1. Ca5Al2Sb6 (space group Pbam): HSE06+SOC undoped Seebeck coefficient at 300 K -120 uV/K, undoped Seebeck coefficient at 600 K -28 uV/K, undoped Seebeck coefficient at 900 K 15 uV/K
2. CuErBaS3 (space group Cmcm, No. 63): r²SCAN+SOC Seebeck coefficient S_a of the undoped material at 900 K -428 uV/K, intrinsic Seebeck coefficient along the b axis at 900 K -567 uV/K, undoped c-axis Seebeck coefficient at 900 K -260 uV/K
3. Be2CaP2 (space group P-3m1, No. 164): HSE06+SOC Seebeck coefficient S_a of the undoped material at 900 K -126 uV/K, undoped c-axis Seebeck coefficient at 900 K 670 uV/K
4. Pt3CaO6 (space group Cmmm, No. 65): HSE06+SOC undoped Seebeck coefficient at 600 K 524 uV/K, undoped Seebeck coefficient at 900 K 358 uV/K
5. LaAsTe (space group Pnma, No. 62): r²SCAN+SOC (remark: The undoped crystal's own electrons and holes change the coefficient by 10 μV/K or more up to 10¹⁸ per cm³ at 300 K, up to 10¹⁹ at 600 K and up to 10²⁰ at 900 K, and the second set's often at heavier doping and lower temperature too. Those values hang on the gap, and on giving electrons and holes the same relaxation time. r2SCAN usually makes a gap too narrow. HSE06 gives these bands a gap of 0.39 eV) undoped Seebeck coefficient at 300 K -59 uV/K, undoped Seebeck coefficient at 600 K -18 uV/K, undoped Seebeck coefficient at 900 K -5 uV/K
6. ZnCuAgSiTe4 (space group I-4, No. 82): HSE06+SOC undoped Seebeck coefficient at 600 K -284 uV/K, undoped Seebeck coefficient at 900 K -185 uV/K
7. K3As (space group P6_3/mmc, No. 194): HSE06+SOC Seebeck coefficient S_a of the undoped material at 600 K -486 uV/K, Seebeck coefficient S_a of the undoped material at 900 K -315 uV/K, undoped c-axis Seebeck coefficient at 600 K -478 uV/K, undoped c-axis Seebeck coefficient at 900 K -311 uV/K
8. InBi3Ag4S8 (space group R-3m, No. 166): HSE06+SOC Seebeck coefficient S_a of the undoped material at 300 K 29 uV/K, Seebeck coefficient S_a of the undoped material at 600 K 22 uV/K, Seebeck coefficient S_a of the undoped material at 900 K 23 uV/K, undoped c-axis Seebeck coefficient at 300 K 11 uV/K, undoped c-axis Seebeck coefficient at 600 K 24 uV/K, undoped c-axis Seebeck coefficient at 900 K 28 uV/K
9. Pd2Si (space group P-62m, No. 189): r²SCAN+SOC (remark: The undoped crystal's own electrons and holes change the coefficient by 10 μV/K or more up to 10²¹ per cm³ at 300 K, up to 10²¹ at 600 K and up to 10²¹ at 900 K, and the second set's often at heavier doping and lower temperature too. Those values hang on the overlap, and on giving electrons and holes the same relaxation time. HSE06 gives these bands no gap) Seebeck coefficient S_a of the undoped material at 300 K 4 uV/K, Seebeck coefficient S_a of the undoped material at 600 K 7 uV/K, Seebeck coefficient S_a of the undoped material at 900 K 10 uV/K, undoped c-axis Seebeck coefficient at 300 K 8 uV/K, undoped c-axis Seebeck coefficient at 600 K 16 uV/K, undoped c-axis Seebeck coefficient at 900 K 23 uV/K
10. ZnGeAsP (space group I2_12_12_1, No. 24): HSE06+SOC undoped Seebeck coefficient at 900 K -185 uV/K
11. Sc5YN6 (space group C2/m, No. 12): r²SCAN+SOC (remark: The undoped crystal's own electrons and holes change the coefficient by 10 μV/K or more up to 10¹⁹ per cm³ at 600 K and up to 10²⁰ at 900 K, and the second set's often at heavier doping and lower temperature too. Those values, of which some even have their sign reversed, hang on the gap, and on giving electrons and holes the same relaxation time. r2SCAN usually makes a gap too narrow. HSE06 gives these bands a gap of 0.94 eV) intrinsic thermopower along the third most conductive direction at 300 K -187 uV/K, intrinsic thermopower along the third most conductive direction at 600 K -119 uV/K, intrinsic thermopower along the third most conductive direction at 900 K -91 uV/K
12. In3AsSe3 (space group Cm): HSE06+SOC undoped Seebeck coefficient at 600 K -531 uV/K, undoped Seebeck coefficient at 900 K -363 uV/K